Crystal; Space group; System; Functional; Remark; Calculated energy gap [eV]; lab value
trigonal Ge3Si5; P3m1, No. 156; +3.6% [1-100]/[11-20] shear strain; GGA-PBE; -; 0.00; -
rhombohedral Co2PdNi; R-3m, No. 166; -3% (0001) biaxial strain; GGA-PBEsol; -; 0.00; -
cubic vanadium(IV) carbide; Fm-3m, No. 225; constrained to the TiC lattice; r²SCAN; -; 0.00; unstrained VC (NaCl type, Fm-3m): band gap 0 eV (a metal, no gap)
2H-carborundum; -; (0001) in-plane biaxial strain of +1%, no out-of-plane cell relaxation; GGA-PBE; -; 2.41; unstrained SiC (2H, P63mc): band gap 3.3 eV
trigonal HfGeSn3S5Se5; P3m1, No. 156; -; HSE; -; 0.75; -
monoclinic GeC3O8; C2, No. 5; +1.5% (001) biaxial strain; r²SCAN; -; 5.03; -
rhombohedral In6GaAs7; R3m, No. 160; -0.5% (0001) biaxial strain; DFT-LDA; -; 0.00; -
tetragonal KLaHfO4; P4/nmm, No. 129; -; HSE; -; 5.07; -
AgPd2Sn; F-43m; -; DFT-LDA; -; 0.00; -
magnesium monoxide; -; -; GW (G0W0@PBE); -; 7.31; band gap 7.8 eV (rock-salt, approximate)
ScGa2AlO6; R3; +1.2% shear strain between [11-20] and [1-100]; GGA-PBEsol; -; 3.75; -
rhombohedral Li2BiNbO6; R-3, No. 148; -; HSE06@PBE; -; 2.69; -
rock salt chromium(III) nitride; Fm-3m, No. 225; -; HSE; not the ground state; 0.00; -
SrBiO3; P21/c; +4.5% biaxial strain in the (001) plane; HSE06@PBE; -; 0.96; -
orthorhombic WRuIrCo; Pmmm, No. 47; +1.5% [100] uniaxial strain, lateral dimensions fixed; GGA-PBE; -; 0.00; -
CaGaGeH; P3m1; -1% biaxial strain in the (0001) plane; HSE06@PBE; -; 1.05; -